With DFT (PBEsol), we obtain for a (11-20) slab of BaIrIn₂ (space group R3m) (7.0 Å thick film) a specific surface energy of 0.74 J/m2.
With HSE03, we obtain for the (010) surface of FePd2Ni6 (space group C2/m) (3.6 Å film) (remark: doubtful: it includes the strain energy of another functional's geometry) a specific surface energy of 1.57 J/m2.
Calculations on the (010) surface of Pb5Se3Te2 (space group Immm) (9.4 Å film) with r2SCAN meta-GGA yield a specific surface energy of 0.24 J/m2.
Calculations on the (010) surface of Ti2Mo2CN (space group Imm2) (6.3 Å film) with DFT (PBEsol) yield a specific surface energy of 2.23 J/m2.
With r2SCAN meta-GGA, we obtain for a (10-10) slab of Hf₂GaN (space group P6₃/mmc) (13.8 Å thick film) a specific surface energy of 2.50 J/m2.
Calculations on a (11-20) slab of YHfP₂ (space group R-3m) (7.6 Å thick film) with WC (remark: doubtful: it includes the strain energy of another functional's geometry) yield a specific surface energy of 1.72 J/m2.
Calculations on a (010) slab of Rh₂CoCu₂Al₅ (space group Amm2) (8.3 Å thick film) with r2SCAN meta-GGA (remark: doubtful) yield a specific surface energy of 1.61 J/m2.
Calculations on the (001) surface of Ni4Cu4Zn (space group I4/mmm) (3.6 Å film) with DFT (PBEsol) yield a specific surface energy of 2.17 J/m2.
With SevenNet-0 (machine-learned potential), we obtain for a (11-20) slab of CoNi₂InSb (space group P-6m2) (6.2 Å thick film) a specific surface energy of 1.05 J/m2.
Calculations on the (001) surface of Ti2TaGe6 (space group C222) (6.7 Å film) with rev-vdW-DF2 (remark: doubtful: it includes the strain energy of another functional's geometry) yield a specific surface energy of 1.69 J/m2.
With WC, we obtain for the (010) surface of ZrTiN (space group C2/m) (9.5 Å film) (remark: doubtful: it includes the strain energy of another functional's geometry) a specific surface energy of 2.34 J/m2.
Calculations on a (010) slab of Sc₆BiSe₃ (space group P2₁/m) (7.7 Å thick film) with optB88-vdW (remark: doubtful: it includes the strain energy of another functional's geometry) yield a specific surface energy of 1.04 J/m2.
With DFT (PBEsol), we obtain for the (10-11) surface of SrRu2O6 (space group P63/mcm) (8.3 Å film) a specific surface energy of 0.90 J/m2.
Calculations on a (10-10) slab of BaLa₃ (space group R-3m) (10.8 Å thick film) with PET-OMAD-S (machine-learned potential) yield a specific surface energy of 0.40 J/m2.
With HISS, we obtain for a (110) slab of MnFe₂PtNi₂ (space group P4mm) (3.7 Å thick film) (remark: not the ground state; doubtful: it includes the strain energy of another functional's geometry) a specific surface energy of 1.59 J/m2.
With BEEF-vdW, we obtain for a (100) slab of Zr₆MoAg (space group C2/m) (11.6 Å thick film) (remark: doubtful: it includes the strain energy of another functional's geometry) a specific surface energy of 1.62 J/m2.
With DFT (PBEsol), we obtain for a (11-20) slab of BaIr (space group P6₃/mmc) (5.3 Å thick film) a specific surface energy of 0.57 J/m2.
With r2SCAN meta-GGA, we obtain for a (100) slab of LaVO₄ (space group P4/nbm) (11.5 Å thick film) a specific surface energy of 0.52 J/m2.
With HSE06 hybrid DFT, we obtain for the (001) surface of ScBiO4 (space group P2/c) (8.0 Å film) a specific surface energy of 1.29 J/m2.
With r2SCAN meta-GGA, we obtain for a (001) slab of LaScO₃ (space group P2₁/m) (19.2 Å thick film) a specific surface energy of 0.69 J/m2.
With r2SCAN meta-GGA, we obtain for the (010) surface of LiSbS (space group P21/m) (15.2 Å film) (remark: doubtful: the cells may differ in a second way, such as a distortion that only some of them made, so their differences needn't come from the stated change) a specific surface energy of 0.46 J/m2.
Calculations on a (100) slab of RbMnSe₂ (space group I-4m2) (7.9 Å thick film) with DFT (PBEsol) yield a specific surface energy of 0.36 J/m2.
With r2SCAN+D3(BJ)-ATM+SOC, we obtain for the (001) surface of Sc6Ru5Ge (space group Immm) (20.2 Å film) (remark: doubtful: it includes the strain energy of another functional's geometry) a specific surface energy of 2.45 J/m2.
With DFT (PBEsol), we obtain for a (10-10) slab of IrNi (space group R-3m) (5.3 Å thick film) a specific surface energy of 2.89 J/m2.